According to optB88-vdW on rev-vdW-DF2 geometries, an ordered monolayer of the amine C8H19N (R-NH2 → RNH2*, R = octyl) on bare Ta(110) (remark: this kind of calculation missed its lab check) has a most stable coverage by energy per molecule (among 3.72, 4.35 and 5.21) of 3.72 molecules/nm².
At the HSE06 + a hydrogenic model with r²SCAN's band mass level, Bi$_{\mathrm{Te}}$ in tellurium-I (remark: an unsure finite-size correction; spin-orbit coupling matters here, and is left out; this method missed its lab check) shows a (0/−) CTL above the VBM of 0.00 eV and a (0/−) CTL below the CBM of 0.61 eV.
According to DFT (r2SCAN), vanadium disilicide (VSi$_2$) (P6$_2$22, hexagonal) (C40 phase, under uniaxial tensile stress along [10$\bar{1}$0]) has a bond distance r_V–Si (bond with the largest elongation, ε$_{tensile}$ = 0%) of 2.648 Å, a bond distance r_V–Si (bond with the largest elongation, ε$_{tensile}$ = 1%) of 2.679 Å, a bond distance r_V–Si (bond with the largest elongation, ε$_{tensile}$ = 2.5%) of 2.725 Å, a bond distance r_V–Si (bond with the largest elongation, ε$_{tensile}$ = 5%) of 2.805 Å, a bond distance r_V–Si (bond with the largest elongation, ε$_{tensile}$ = 7.5%) of 2.888 Å and a bond distance r_V–Si (bond with the largest elongation, ε$_{tensile}$ = 10%) of 2.975 Å.
At the PBEsol ΔSCF on r²SCAN+rVV10 geometries level, a surface Zr atom (bonded to 6 O, and to Cl of the adsorbate; 1.6 Å below the adsorbate-free surface's top heavy atom; one of 2 alike) beside intact adsorbed Cl2 on hydroxylated monoclinic ZrO2(-111), with 4.5 bridging OH per nm² (coverage 0.75 per nm²) (remark: its lab check passed, but had no case like this; its calibration, in a metal, may not carry over; at best metastable, as a reacted form is lower; a bond of the surface opens; less sure for a transition metal in a compound) shows a Zr 3d5/2 BE (vs. E$_{vac}$ of the adsorbate-free surface, one-point calibration to experiment) of 185.58 eV.
According to DFT (r2SCAN), Ni_i at the 30° P-core Shockley partial in indium monophosphide (InP) (F$\bar{4}$3m, cubic) (Burgers vector 1/6⟨112⟩, line along ⟨110⟩, glide plane (111), core structure: glide set, with its core atoms paired along the line, one defect per 16.7 Å of line) (remark: this method missed its lab check in Si; includes the potential of a charged line, which depends on the cell) has a defect–dislocation binding energy at midgap E$_F$, q = -1 at the core and q = +1 in the bulk, positive for attraction of 0.66 eV.
According to RPBE, a regular Hf-O bond near the interface of HfO2/nitrided SiO2 on Si(001) (1.1 Å into the amorphous SiO2 from interface 2, the first interface of SiO2 with HfO2, total charge 0, reaction: Hf-O + HF → Hf-F + H-O) (remark: one path at one site in one model; may include a change elsewhere in the stack; the end is hardly a minimum; not checked against measurements) has an energy of the final state relative to the initial state of 1.99 eV.
At the G0W0@ωB97X-D3(BJ)//ωB97X-D3(BJ) level, gaseous Ge(NH2)(dmamp) (name: amido(1-dimethylamino-2-methyl-2-propoxo)germanium) shows a binding energy of occupied level 1 counted down from the HOMO, degenerate levels counted once of 7.8 eV, a binding energy of occupied level 2 counted down from the HOMO, degenerate levels counted once of 9.2 eV, a binding energy of occupied level 3 counted down from the HOMO, degenerate levels counted once of 9.6 eV, a binding energy of occupied level 4 counted down from the HOMO, degenerate levels counted once of 10.1 eV, a binding energy of occupied level 5 counted down from the HOMO, degenerate levels counted once of 10.9 eV and a binding energy of occupied level 6 counted down from the HOMO, degenerate levels counted once of 12.3 eV.
According to r²SCAN+rVV10, perovskite-type CaTiO$_3$ containing 1 K on Ca sites and 1 Nb on Ti sites per 8 formula units (single stress-free SQS cell, P1, axes a$_{pc}$ ≤ b$_{pc}$ ≤ c$_{pc}$) (remark: not checked against measurements; the perovskite cell's tilts and polarity may come from its cation order; the cell is polar, so this may be a frozen ferroelectric's response; includes local shifts around the defects) has an ionic contribution to the polarization based on formal charges of 12.9 μC/cm2.